DFT results

At the DFT-PBEsol level, a RuPS(0 0 1) slab in P2₁/c (5.4 Å thick layer) shows a work function of 5.1 eV. According to r²SCAN+D3(BJ)-ATM, an Y₄SnC₂Bi(112̄0) slab in P6̄m2 (9.0 Å thick layer) has a work function of 2.7 eV. According to vdW-DF2, a (100) film of Sc5SbSe5 (about 12 Å thick (on the ordered crystal's own axes)) has a work function of 4.2 eV. According to DFT-r2SCAN, the (010) surface of YPtAg in Cmcm (14.3 Å film) has a work function of 2.6 eV. According to DFT-PBEsol, a Ti₅Ru₄Ga(1 1 0) slab in P4/mmm (4.3 Å thick layer) has a work function of 4.4 eV. According to DFT-PBEsol, a (100) film of RuIn3 (about 10 Å thick, with Ga for the outermost In) has a work function of 4.3 eV. According to DFT-HSE06, an IrCo(101̄1) slab in R3̄m (4.5 Å thick layer) (remark: doubtful: the cells may be in different spin or electronic states, so their differences needn't come from the stated change) has a work function of 5.1 eV. According to DFT-r2SCAN, a Co₂Cu₅(1 0 0) slab in Immm (3.7 Å thick layer) has a work function of 4.4 eV. At the vdW-DF3-opt2 level, a ScNb₂B₄(0 1 0) slab in Immm (8.4 Å thick layer) shows a work function of 4.4 eV. According to DFT-r2SCAN, a MgLaZn₂In(1 0 0) slab in I4̄m2 (4.4 Å thick layer) has a work function of 3.5 eV. According to DFT-HSE06, a (010)-oriented slab of YPd₆Zn₅ (film thickness ca. 12 Å, Miller indices {110} in the underlying tetragonal lattice, Pt substitution at the outermost Pd positions) has a work function of 4.6 eV. At the r²SCAN+SOC level, a Mg₃RhAg₂(1 1 0) slab in P4/mmm (11.2 Å thick layer) shows a work function of 4.0 eV.